DFT results

## Ti7NbN8 (space group C2/m), neutral Ti vacancy (site 2 of 4), 32-atom cell, from the pure elements
PET-MAD-S 1.6 (machine-learned potential) results
E$_{f}$: 3.12 eV

## orthorhombic AuCu$_{3}$Sn$_{4}$ (space group Cmce), tin-site indium (next to 1 Au and 5 Cu), 6.25% In-doped
PBEsol results
lattice parameter a: 8.320 Å
unit cell dimension b: 14.52 Å
unit cell dimension c: 5.138 Å
mean dopant–neighbour distance over the 6 closest atoms: 2.746 Å
relative change in mean atomic volume: -0.319 %